Simulation summary

optPBE-vdW predicts that copper-site sodium in Au3Cu (Pm-3m) (1 of 8 replaced) has a density of states N(E) averaged over approximately EF ± 0.4 eV of 0.287 states/eV per atom.

r2SCAN meta-GGA predicts that HfZrO3 (C2/m) has a density of states N(E) averaged over approximately EF ± 0.4 eV of 0.264 states/eV per atom.

DFT (PBEsol) predicts that neutral antisite indium on the magnesium sublattice in SrMg4In8 (C2/m) (26-atom supercell) has a density of states N(E) averaged over approximately EF ± 0.4 eV of 0.430 states/eV per atom.

HSE06+D3(BJ) predicts that 1T-NbS2 (P-3m1) has a density of states N(E) averaged over approximately EF ± 0.4 eV of 0.402 states/eV per atom, a Hill shear modulus of 49.57 GPa, a VRH Young's modulus of 116.4 GPa, an elastic stiffness c11 of 199.1 GPa, an elastic stiffness c12 of 34.79 GPa and an elastic stiffness c13 of 12.17 GPa.